Simulation summary

We ran GGA-PBEsol on GeSi₂Sn in R3̄m, rhombohedral and found that its heat of formation is 0.12 eV atom⁻¹.

When Rb2ZnBr4 in I4/mmm is calculated with GGA-PBEsol, the heat of formation is -1.48 eV atom⁻¹.

When CaRhP in I41md is calculated with r²SCAN, the heat of formation is -1.13 eV atom⁻¹.

When B₂CaIr₂ in Fddd, orthorhombic is calculated with r²SCAN+SOC, the heat of formation is -0.76 eV atom⁻¹.

We ran optB88-vdW on B₄MoV in Immm, orthorhombic (remark: doubtful: it includes the strain energy of another functional's geometry) and found that its heat of formation is -0.46 eV atom⁻¹.

We ran HSE on AgV₃ in Pm3̄n, cubic (remark: doubtful) and found that its heat of formation is 0.29 eV atom⁻¹.

When Li4AgAu3Te4 in C2/m is calculated with WC (remark: doubtful: it includes the strain energy of another functional's geometry), the heat of formation is -0.44 eV atom⁻¹.

When Al₄YZn₃ in P4/mmm, tetragonal is calculated with PET-MAD-S 1.6 (machine-learned potential), the heat of formation is -0.28 eV atom⁻¹.

When CuLaPdZn in R3m, rhombohedral is calculated with MS1, the heat of formation is -0.51 eV atom⁻¹.

We ran r²SCAN+SOC on Pb₅Si₃ in Cm, monoclinic and found that its heat of formation is 0.37 eV atom⁻¹.

When In5Al3N8 in Cm is calculated with r²SCAN+SOC (remark: doubtful: it includes the strain energy of another functional's geometry), the heat of formation is -0.59 eV atom⁻¹.

We ran LDA on CdHg₂SeTe₃Zn in Pmm2, orthorhombic and found that its heat of formation is -0.28 eV atom⁻¹.

We ran optB88-vdW on Ag2SnS2Te in Cmc21 (remark: doubtful: it includes the strain energy of another functional's geometry) and found that its heat of formation is -0.22 eV atom⁻¹.

When Ga₄Se₃Te₃ in Cm, monoclinic is calculated with r²SCAN+D3(BJ), the heat of formation is -0.39 eV atom⁻¹.

We ran GAM on Ti3Ir2AgGaAl2 in Amm2 and found that its heat of formation is -0.46 eV atom⁻¹.

When HfRu2Ge in P4/mmm is calculated with MS2, the heat of formation is -0.66 eV atom⁻¹.

When Cd₄S₅Zn in I4̄m2, tetragonal is calculated with SevenNet-0 (machine-learned potential), the heat of formation is -0.66 eV atom⁻¹.

When BrErS in Pmmn, orthorhombic is calculated with rVV10 (remark: doubtful), the heat of formation is -2.18 eV atom⁻¹.

When Ge₅SSe₃Te in I4mm, tetragonal is calculated with PET-OMAD-S (machine-learned potential), the heat of formation is -0.20 eV atom⁻¹.

When RbFeO3 in R-3m is calculated with r²SCAN, the heat of formation is -1.26 eV atom⁻¹.

When Cd₂InMgPd₆Si₂ in R3m, rhombohedral is calculated with revTPSS (remark: doubtful: it includes the strain energy of another functional's geometry), the heat of formation is -0.54 eV atom⁻¹.

When ZrNbN2 in Pmma is calculated with MS-B86bl, the heat of formation is -1.28 eV atom⁻¹.

When CHf₃N₃Ta in Pmmm, orthorhombic is calculated with MS0, the heat of formation is -1.35 eV atom⁻¹.

We ran r²SCAN on Au₂GaMg in P4/mmm, tetragonal and found that its heat of formation is -0.35 eV atom⁻¹.